At the PBE level, Sn substituting for Ga (site 2 of 2) in Ga3AlP4 (Amm2) (1 in 12) shows a theoretical largest energy gap near the Fermi level of 1.263 eV and a theoretical occupied-unoccupied gap of 0.000 eV.
According to PBE+D3(BJ), V_Se⁰ (site 2 of 3) in Ga₃InSe₃Te (P3m1) (-2.4% biaxial strain in the (0001) plane of the ordered structure, 32-atom supercell) has a theoretical largest energy gap near the Fermi level of 0.272 eV and a theoretical occupied-unoccupied gap of 0.272 eV.
According to r2SCAN, Fe substituting for Co in half-Heusler HfCoBi (F-43m) (1 in 8) has a net magnetic moment of the simulation cell (spin only) of 0.999 μ_B and a maximum local spin moment of 1.587 μ_B.
At the LDA level, GeSi₃Sn₂ (I4̄m2) (remark: doubtful: the gap is so narrow that the bands may be inverted) shows a m_e* of 0.04 mₑ.
At the r2SCAN level, the (100) facet of hafnium oxide (HfO₂) (P4₂/nmc) (5.3-Å-thick slab) shows a surface energy of 2.04 J m⁻².
At the PBEsol level, the (100) facet of Ca₄OP₂ (I4/mmm) (8.9-Å-thick slab) shows a theoretical band gap of 0.87 eV.
According to PBEsol, the (010) facet of ordered Hf₀.₅Ti₀.₅Ge (Amm2) (7.5-Å-thick slab) has a work function of 3.68 eV.
According to PBE, the (110) surface of half-Heusler NiMnSb (F-43m) (8.4 Å film) has a work function of 4.37 eV.
According to PBE, V_Ag⁰ in Ag₂AlSc (Fm3̄m) (32-atom supercell, elemental reference states) (remark: doubtful: it includes the strain energy of another functional's geometry) has an energy of formation of 0.64 eV.
According to r2SCAN, the (100) surface of SnGeO4 (Cmmm) (16.3 Å film) has a CBM depth below vacuum of 7.29 eV.
According to PBEsol, a (111) film of CoSi2 (about 9 Å thick, with Ta for the outermost Si) has a theoretical band gap of 0.00 eV.
At the PBEsol level, W_Nb (3-fold site) in C₂INb₃ (P3̄m1) (8.33% W substitution) shows a density of electronic states g(E) within roughly 0.4 eV on either side of the Fermi level of 0.498 states/eV per atom.